First-principles data

| compound | space group | case | functional | remark | result |
|---|---|---|---|---|---|
| W₂Ir₃Ru₃ | P3̄m1 | - | r2SCAN | - | mean density of states in a window of roughly ±0.4 eV centred on EF 0.516 states/eV per atom; isotropic shear modulus μ (Hill approximation) 216.6 GPa; Young's modulus (Voigt–Reuss–Hill average) 541.5 GPa; C11 660.3 GPa; C12 209.7 GPa; C13 196.4 GPa |
| LaAu₃O₄ | Pm3̄n | - | PBEsol | - | mean density of states in a window of roughly ±0.4 eV centred on EF 0.308 states/eV per atom |
| SnGeGa₄Se₈ | R3m | at the lattice parameters of SnGeIn₄Se₈ | LDA | - | mean density of states in a window of roughly ±0.4 eV centred on EF 0.389 states/eV per atom |
| Ti5MoFe6 | Immm | - | r2SCAN | doubtful | mean density of states in a window of roughly ±0.4 eV centred on EF 0.623 states/eV per atom; spin polarization P close to the Fermi level 48.42 %; maximum spin magnetic moment on a single atom 1.194 μ_B |
| Ca2La2CuAgO8 | Amm2 | on the lattice of Ba2La2CuAgO8 | r2SCAN | - | mean density of states in a window of roughly ±0.4 eV centred on EF 0.261 states/eV per atom |
| Cs₂CrClBr₅ | I4mm | magnetic moments reversed on every other (001) plane | MGGAC | - | mean density of states in a window of roughly ±0.4 eV centred on EF 1.321 states/eV per atom; maximum spin magnetic moment on a single atom 2.870 μ_B |
| NiCo₅Ge₃ | P6₃/mcm | - | r2SCAN | - | mean density of states in a window of roughly ±0.4 eV centred on EF 0.761 states/eV per atom; spin polarization P close to the Fermi level -10.68 %; maximum spin magnetic moment on a single atom 1.394 μ_B |
| silver bismuth telluride | P4/mmm | - | MS2 | - | mean density of states in a window of roughly ±0.4 eV centred on EF 0.453 states/eV per atom; total energy with respect to the R3̄m structure 104.1 meV/atom |
| Y3Cu3AlIn2 | Amm2 | Amm2 order with 33% unlike pairs | r2SCAN | - | mean density of states in a window of roughly ±0.4 eV centred on EF 0.484 states/eV per atom; ΔE relative to the Amm2 ordered structure (67% unlike pairs) 2.848 meV/atom |
| V6NiP | P3 | - | r²SCAN+rVV10 | - | mean density of states in a window of roughly ±0.4 eV centred on EF 1.031 states/eV per atom |
| CaRhAs | P2₁3 | - | rev-vdW-DF2 | - | mean density of states in a window of roughly ±0.4 eV centred on EF 0.355 states/eV per atom |
| Cu₂CdSiSe₄ | Ama2 | at the lattice parameters of Cu₂CdSiS₄ | PBEsol | - | mean density of states in a window of roughly ±0.4 eV centred on EF 0.226 states/eV per atom |